Calculated properties

r2SCAN+rVV10 predicts that Ni2MgSbO6 (R3, No. 146) has a density of 5.88 g/cm³, an energy above competing phases of 24 meV/atom and a cohesive energy of 4.88 eV/atom.
r2SCAN gives Cu4Li (I4/m, No. 87) a density of 7.50 g/cm³, an energy above competing phases of 17 meV/atom, a cohesive energy of 3.44 eV/atom and a states at Fermi level of 0.27 per eV per atom.
r2SCAN gives ScCuBaS3 (Cmcm, No. 63) a density of 4.43 g/cm³, an energy above competing phases of -67 meV/atom and a cohesive energy of 5.03 eV/atom.
r2SCAN gives T2-Ta5SiB2 (I4/mcm) a density of 14.21 g/cm³, an energy above competing phases of -38 meV/atom, a cohesive energy of 7.84 eV/atom and a states at Fermi level of 0.30 per eV per atom.
Experimentally, La2Zr2O7 (Fd-3m) has a density of 6.05 g/cm³. r2SCAN predicts that La2Zr2O7 (Fd-3m) has a density of 6.01 g/cm³, an energy above competing phases of -57 meV/atom and a cohesive energy of 7.36 eV/atom.
r2SCAN+rVV10 predicts that Bi2Ca (Cmcm, No. 63) has a density of 8.30 g/cm³, an energy above competing phases of -15 meV/atom, a cohesive energy of 3.08 eV/atom and a states at Fermi level of 0.29 per eV per atom.
r2SCAN gives Y6CN2 (C2/m, No. 12) a density of 4.84 g/cm³, an energy above competing phases of 38 meV/atom, a cohesive energy of 5.63 eV/atom and a states at Fermi level of 0.48 per eV per atom.
r2SCAN+rVV10 gives chalcopyrite BeSiAs2 a density of 4.13 g/cm³, an energy above competing phases of -118 meV/atom and a cohesive energy of 4.00 eV/atom.
r2SCAN predicts that Hf5N2 (C2/c, No. 15) has a density of 13.26 g/cm³, an energy above competing phases of 24 meV/atom, a cohesive energy of 7.07 eV/atom and a states at Fermi level of 0.56 per eV per atom.
r2SCAN predicts that SnTa8 (I4/mmm, No. 139) has a density of 15.68 g/cm³, an energy above competing phases of 60 meV/atom, a cohesive energy of 7.45 eV/atom and a states at Fermi level of 0.96 per eV per atom.
r2SCAN gives Hf7Sr2O16 (R-3, No. 148) a density of 8.92 g/cm³, an energy above competing phases of 4 meV/atom and a cohesive energy of 7.48 eV/atom.
r2SCAN gives MgSrGe (P4/nmm, No. 129) a density of 3.91 g/cm³, a cohesive energy of 3.10 eV/atom and a states at Fermi level of 0.019 per eV per atom.
r2SCAN gives Ta3Mg5N8 (R-3m, No. 166) a density of 7.78 g/cm³, an energy above competing phases of 36 meV/atom, a cohesive energy of 5.72 eV/atom and a states at Fermi level of 0.16 per eV per atom.
r2SCAN predicts that B2 MnNi (Pm-3m) has a density of 7.57 g/cm³, an energy above competing phases of -65 meV/atom, a cohesive energy of 4.23 eV/atom and a states at Fermi level of 0.51 per eV per atom.
Experiment gives Sc2Si2O7 (C2/m) a density of 3.39 g/cm³. r2SCAN gives scandium disilicate (P21/c, No. 14) a density of 3.42 g/cm³, an energy above competing phases of -27 meV/atom and a cohesive energy of 6.81 eV/atom.
When Pb2O3 (P21/c) is measured, the density is 10.05 g/cm³ (298 K). r2SCAN predicts that lead sesquioxide (P21/c, No. 14) has a density of 9.82 g/cm³, an energy above competing phases of 9 meV/atom and a cohesive energy of 3.93 eV/atom.
Experimentally, Nb3Sb (Pm-3n) has a density of 9.126 g/cm³ (β-W). r2SCAN gives Nb3Sb (Pm-3n, No. 223) a density of 9.03 g/cm³, an energy above competing phases of -140 meV/atom, a cohesive energy of 5.82 eV/atom and a states at Fermi level of 0.33 per eV per atom.
r2SCAN gives MoGe (P213) a density of 9.12 g/cm³, an energy above competing phases of 73 meV/atom, a cohesive energy of 4.83 eV/atom and a states at Fermi level of 0.67 per eV per atom.
r2SCAN+rVV10 predicts that SiSe (Cmc21) has a density of 3.64 g/cm³, an energy above competing phases of 47 meV/atom and a cohesive energy of 4.09 eV/atom.
r2SCAN gives GaFeMn4 (C2/m, No. 12) a density of 7.16 g/cm³, an energy above competing phases of 1 meV/atom, a cohesive energy of 3.51 eV/atom and a states at Fermi level of 0.40 per eV per atom.
r2SCAN predicts that AlW3 (Pm-3n, No. 223) has a density of 15.63 g/cm³, an energy above competing phases of -13 meV/atom, a cohesive energy of 6.96 eV/atom and a states at Fermi level of 0.39 per eV per atom.
r2SCAN predicts that Ga2SrAs2O7 (R32, No. 155) has a density of 4.18 g/cm³, an energy above competing phases of 10 meV/atom and a cohesive energy of 4.77 eV/atom.
r2SCAN+rVV10 gives Ba4P2O (Cmce, No. 64) a density of 4.73 g/cm³, an energy above competing phases of -14 meV/atom and a cohesive energy of 4.41 eV/atom.
Experiment gives ZnSiAs2 (I-42d) a density of 4.69 g/cm³ (298 K, pycnometry). r2SCAN+rVV10 gives chalcopyrite zinc silicon arsenide (I-42d, No. 122) a density of 4.75 g/cm³, an energy above competing phases of -111 meV/atom and a cohesive energy of 3.42 eV/atom.